crystal	symmetry	method	result
monoclinic Sc5 Se2	C2/c	r²SCAN	partial DOS of Sc 3d states at E_F per eV and Sc atom 1.14; partial DOS of Se 4p states at E_F per eV and Se atom 0.067
hexagonal Al1 N3 Y4	P6_3/mmc	r²SCAN	partial DOS of Y 4d states at E_F per eV and Y atom 0.35; partial DOS of Al 3p states at E_F per eV and Al atom 0.38; partial DOS of N 2p states at E_F per eV and N atom 0.025
monoclinic Ba3 Pd2 Sb4	C2/m	r²SCAN+rVV10	partial DOS of Ba 5d states at E_F per eV and Ba atom 0.25; partial DOS of Pd 4d states at E_F per eV and Pd atom 0.32; partial DOS of Sb 5s states at E_F per eV and Sb atom 0.019; partial DOS of Sb 5p states at E_F per eV and Sb atom 0.44
tetragonal Ga4 Ni3 Y2 Zn1	P-4m2	r²SCAN	partial DOS of Y 4d states at E_F per eV and Y atom 0.78; partial DOS of Ni 3d states at E_F per eV and Ni atom 0.60; partial DOS of Zn 3d states at E_F per eV and Zn atom 0.018; partial DOS of Ga 4s states at E_F per eV and Ga atom 0.030; partial DOS of Ga 4p states at E_F per eV and Ga atom 0.48
orthorhombic In1 Se3 Y4	Cmmm	r²SCAN+rVV10	partial DOS of In 5s states at E_F per eV and In atom 0.004; partial DOS of In 5p states at E_F per eV and In atom 0.38; partial DOS of Y 4d states at E_F per eV and Y atom 0.58; partial DOS of Se 4p states at E_F per eV and Se atom 0.067
Ca2Pd6As2P3	I4/mmm	r²SCAN	partial DOS of Ca 3d states at E_F per eV and Ca atom 0.22; partial DOS of Pd 4d states at E_F per eV and Pd atom 0.36; partial DOS of As 4s states at E_F per eV and As atom 0.053; partial DOS of As 4p states at E_F per eV and As atom 0.34; partial DOS of P 3p states at E_F per eV and P atom 0.42
Sr3Zn2	P4/mbm	r²SCAN	partial DOS of Sr 4d states at E_F per eV and Sr atom 1.02; partial DOS of Zn 3d states at E_F per eV and Zn atom 0.005
LaYBiAs	R3m	r²SCAN+rVV10	partial DOS of La 5d states at E_F per eV and La atom 0.13; partial DOS of La 4f states at E_F per eV and La atom 0.028; partial DOS of Y 4d states at E_F per eV and Y atom 0.11; partial DOS of Bi 6s states at E_F per eV and Bi atom 0.00; partial DOS of Bi 6p states at E_F per eV and Bi atom 0.12; partial DOS of As 4s states at E_F per eV and As atom 0.00
Mn2CoGe	P4/mmm	r²SCAN	partial DOS of Mn 3d states at E_F per eV and Mn atom 0.25; partial DOS of Co 3d states at E_F per eV and Co atom 0.15; partial DOS of Ge 4s states at E_F per eV and Ge atom 0.046; partial DOS of Ge 4p states at E_F per eV and Ge atom 0.29
rhombohedral Np1 Rb3 S8 U3	R-3m	r²SCAN+rVV10	partial DOS of U 6d states at E_F per eV and U atom 0.15; partial DOS of U 5f states at E_F per eV and U atom 0.78; partial DOS of Np 6d states at E_F per eV and Np atom 0.12; partial DOS of Np 5f states at E_F per eV and Np atom 0.099; partial DOS of S 3p states at E_F per eV and S atom 0.049
orthorhombic Hf4 N2 Pt1	Cmcm	r²SCAN	partial DOS of Hf 5d states at E_F per eV and Hf atom 0.54; partial DOS of Pt 5d states at E_F per eV and Pt atom 0.34; partial DOS of N 2p states at E_F per eV and N atom 0.088
MoCo2Ru	P4/mmm	r²SCAN	partial DOS of Mo 4d states at E_F per eV and Mo atom 0.40; partial DOS of Co 3d states at E_F per eV and Co atom 0.63; partial DOS of Ru 4d states at E_F per eV and Ru atom 0.55